DFT results

We ran vdW-DF3-opt2 on a sheet of Nb3S4 (P-3m1) (1 layer) and found that its DOS within ~0.2 eV of E_F is 0.279 states/eV per atom.
We ran rVV10 on a free-standing 2D crystal of GeSSe (Pmm2, no. 25) (3L) and found that its DOS within ~0.2 eV of E_F is 0.123 states/eV per atom.
When the (100) surface of MoIrAl (Imma) (13.7 Å film) is calculated with DFT-PBEsol, the DOS within ~0.2 eV of E_F is 0.640 states/eV per atom.
We ran DFT (LDA) on YCuSi (P63/mmc) and found that its DOS within ~0.2 eV of E_F is 0.488 states/eV per atom.
We ran HISS on SrAg4Ge2 (Cmmm, no. 65) and found that its DOS within ~0.2 eV of E_F is 0.290 states/eV per atom.
When Sr2PtAl (R3m, no. 160) is calculated with r²SCAN+SOC, the DOS within ~0.2 eV of E_F is 0.776 states/eV per atom and the mean Fermi speed is 4.220 10⁵ m/s.
We ran DFT (LDA) on the (101) facet of MoRu3Si2 (P4/mmm, no. 123) (11.0 Å thick) and found that its DOS within ~0.2 eV of E_F is 0.638 states/eV per atom.
When C40 TiSi2 (P6_222, no. 180) is calculated with DFT (LDA), the DOS within ~0.2 eV of E_F is 0.432 states/eV per atom.
We ran r²SCAN+rVV10 on the (10-11) facet of Ni3Sn2 (R-3m, no. 166) (8.8 Å thick) and found that its DOS within ~0.2 eV of E_F is 0.700 states/eV per atom.
We ran vdW-DF-C09 on the (10-10) facet of Rh7Ni2 (P-31m, no. 162) (7.9 Å thick) and found that its DOS within ~0.2 eV of E_F is 1.862 states/eV per atom, its spin polarization near E_F is -2.91 % and its largest on-site spin moment is 0.539 μB.
When the (010) facet of IrRhAl4 (C2/m, no. 12) (7.1 Å thick) is calculated with DFT-r2SCAN, the DOS within ~0.2 eV of E_F is 0.365 states/eV per atom.
When a (010) film of Sc3Sb2Te (about 12 Å thick ({110} on the underlying cubic axes)) is calculated with DFT-r2SCAN, the DOS within ~0.2 eV of E_F is 0.631 states/eV per atom.